Calculated properties

| crystal | space group | method | remark | heat of formation [eV/atom] |
|---|---|---|---|---|
| Al4 La1 Rh1 Si2 | No. 123 | HSE06 hybrid DFT | - | -0.74 |
| Co2Pb3 | P-4c2 | DFT (PBEsol) | - | 0.35 |
| Ga1 In1 Pt4 Y2 | No. 164 | DFT-LDA | doubtful: it includes the strain energy of another functional's geometry | -0.99 |
| In4 Ir1 Zr5 | No. 123 | PET-OMat-S (machine-learned potential) | - | -0.42 |
| C1 Hf2 Zn1 | No. 194 | DFT-LDA | doubtful: it includes the strain energy of another functional's geometry | -0.56 |
| Ga2 Rh2 Sn1 | No. 164 | DFT (PBEsol) | - | -0.47 |
| Cd2Mn2SeTe3 | P3m1 | rSCAN | doubtful: it includes the strain energy of another functional's geometry | -0.60 |
| Hf1 O4 W1 | No. 119 | DFT-LDA | doubtful: it includes the strain energy of another functional's geometry | -2.89 |
| Ag2 Co8 Ni1 | No. 12 | PET-OMat-S (machine-learned potential) | - | 0.20 |
| Co3 Fe7 | No. 156 | vdW-DF2 | - | 0.13 |
| Fe1 Mn1 Ni9 Pt1 | No. 99 | PET-OMat-S (machine-learned potential) | - | -0.09 |
| Ni1 Pt2 Si2 | No. 156 | LAK | doubtful: it includes the strain energy of another functional's geometry | -0.26 |
| La2 Ni1 Pd1 Sn2 | No. 187 | HSE06 hybrid DFT | - | -0.82 |
| TiAl3-type VPd₃ | - | DFT (PBEsol) | not the ground state | -0.27 |
| Ba1 S6 Ta2 | No. 12 | rSCAN | doubtful: it includes the strain energy of another functional's geometry | -1.36 |
| In2Bi | Fm-3m | DFT (PBEsol) | - | 0.12 |